Calculations on a (0 0 1) slab of Ti2Rh3 [I4/mmm] (7.5 Å film) with LDA (remark: doubtful: it includes the strain energy of another functional's geometry) yield a specific surface energy of 2.1 J/m^2.
With HISS, we obtain for a (11-20) slab of HfZrCS [R3m] (10.1 Å film) (remark: doubtful: it includes the strain energy of another functional's geometry) a specific surface energy of 2.6 J/m^2.
With AM05, we obtain for a (1 0 0) slab of TiRuAgAl [I-4m2] (3.7 Å film) (remark: doubtful: it includes the strain energy of another functional's geometry) a specific surface energy of 1.7 J/m^2.
Calculations on the (110) surface of V5RhPt4 [P4/mmm] (7.6 Å film) with optB88-vdW (remark: doubtful: it includes the strain energy of another functional's geometry) yield a specific surface energy of 2.8 J/m^2.
Calculations on a (1 1 0) slab of Ti3Ru2 [P4/mmm] (8.6 Å film) with HSE12 (remark: doubtful: it includes the strain energy of another functional's geometry) yield a specific surface energy of 2.7 J/m^2.
Calculations on the (11-20) surface of YAgOSe [R-3m] (5.9 Å film) with LDA (remark: doubtful: it includes the strain energy of another functional's geometry) yield a specific surface energy of 0.9 J/m^2.
With PBEsol, we obtain for a (0 1 0) slab of SrTeO4 (strontium tellurate) [P2/c] (12.1 Å film) a specific surface energy of 0.4 J/m^2.
With PBEsol, we obtain for the (110) surface of TiMoC [I41md] (6.0 Å film) a specific surface energy of 3.1 J/m^2.
With SevenNet-l3i5 (machine-learned potential), we obtain for a (1 0 0) slab of K3H2F [Immm] (5.8 Å film) a specific surface energy of 0.4 J/m^2.
Calculations on a (1 0 1) slab of YCu4Al2 [I4/mmm] (4.0 Å film) with r2SCAN yield a specific surface energy of 1.6 J/m^2.
With PBEsol, we obtain for a (1 0 0) slab of BaCaCuO3 [C2/m] (12.4 Å film) a specific surface energy of 0.6 J/m^2.
With EAM (force field), we obtain for the (001) surface of WAl [Fd-3m] (10.9 Å film) a specific surface energy of 1.9 J/m^2.
Calculations on a (1 0 0) slab of SrNiGe3 [I4mm] (4.3 Å film) with r2SCAN+rVV10 yield a specific surface energy of 1.0 J/m^2.
With SCAN+rVV10, we obtain for a (1 0 0) slab of YTaIr2Sb2 [Pmn2_1] (11.2 Å film) (remark: doubtful: it includes the strain energy of another functional's geometry) a specific surface energy of 1.9 J/m^2.
Calculations on a (1 1 0) slab of MgZr4Zn [P4/mmm] (8.9 Å film) with r2SCAN yield a specific surface energy of 1.6 J/m^2.
With PET-OMat-S (machine-learned potential), we obtain for a (1 0 0) slab of PtPd2Ag6 [C2/m] (4.2 Å film) a specific surface energy of 1.1 J/m^2.
Calculations on a (1 1 0) slab of La2InGe [Amm2] (9.4 Å film) with HSE06 (remark: doubtful: it includes the strain energy of another functional's geometry) yield a specific surface energy of 0.8 J/m^2.
With PBEsol, we obtain for a (1 0 0) slab of HfPt8 [I4/mmm] (8.4 Å film) a specific surface energy of 2.5 J/m^2.
Calculations on the (110) surface of CdSn4Te5 [I4] (13.9 Å film) with PBEsol yield a specific surface energy of 0.3 J/m^2.
Calculations on a (1 0 0) slab of Y2Sc3GaN6 [C2/m] (20.6 Å film) with rVV10 (remark: doubtful: it includes the strain energy of another functional's geometry) yield a specific surface energy of 1.1 J/m^2.
With PBEsol, we obtain for a (0 0 1) slab of Ti3Cr2N5 [Immm] (21.9 Å film) a specific surface energy of 2.7 J/m^2.
With N12, we obtain for the (100) surface of β-PbO2 [P42/mnm] (5.0 Å film) a specific surface energy of 0.7 J/m^2.
Calculations on the (100) surface of LaAg5Zn7 [C2] (4.6 Å film) with PBEsol yield a specific surface energy of 1.2 J/m^2.
Calculations on a (1 1 1) slab of ZrCd3 [Pm-3m] (12.5 Å film) with HSE06 (remark: doubtful: it includes the strain energy of another functional's geometry) yield a specific surface energy of 1.2 J/m^2.
Calculations on the (100) surface of LaSeCl [Pnma] (15.0 Å film) with SevenNet-l3i5 (machine-learned potential) yield a specific surface energy of 0.6 J/m^2.
With r2SCAN, we obtain for a (10-10) slab of Nb2ZnAl3 [P6_3/mmc] (4.4 Å film) a specific surface energy of 2.0 J/m^2.
Calculations on a (0 1 0) slab of Cu2SiTe3 [Cc] (6.2 Å film) with HISS (remark: doubtful: it includes the strain energy of another functional's geometry) yield a specific surface energy of 0.5 J/m^2.
Calculations on a (10-11) slab of Mn3Fe [P6_3/mmc] (11.5 Å film) with r2SCAN yield a specific surface energy of 3.6 J/m^2.
With r2SCAN, we obtain for a (0 1 0) slab of Ba2AuN2 [C2/c] (6.4 Å film) a specific surface energy of 0.5 J/m^2.
Calculations on a (1 0 1) slab of AgAlSe2 (silver aluminium selenide) [P4_2/m] (8.6 Å film) with HSEsol (remark: doubtful: it includes the strain energy of another functional's geometry) yield a specific surface energy of 0.3 J/m^2.
Calculations on a (11-20) slab of Sc4GaC2Bi [P-6m2] (6.7 Å film) with HSE06 (remark: doubtful: it includes the strain energy of another functional's geometry) yield a specific surface energy of 1.4 J/m^2.
With r2SCAN, we obtain for a (11-20) slab of Y2PtTe [R3m] (10.3 Å film) a specific surface energy of 1.1 J/m^2.